Computed values

monoclinic ZrO$_2$, F–Ga defect pair ($\mathrm{F_{O}}$–$\mathrm{Ga_{Zr}}$), q = -1, S = 1/2, 3-fold coordinated O site with a mean Zr–O distance of 2.09 Å, approximate C1 symmetry; hybrid DFT (HSE06) (remark: this charge is never the stable one); total spin population on the F atoms: 0.05 electrons; total spin population on the Ga atoms: 0.49 electrons; total spin population on the O atoms: 0.34 electrons; total spin population on the Zr atoms: 0.12 electrons
cubic Y2O3 (Ia-3), F on O's site next to a vacancy of Y, charge -1, spin 1/2, on the Y site with 6 O at a mean 2.28 Å, about C1 symmetry; PBEsol on HSE06 geometries (remark: this charge is never the stable one); total spin population on the F atoms: 0.00 electrons; total spin population on the O atoms: 1.02 electrons; total spin population on the Y atoms: -0.02 electrons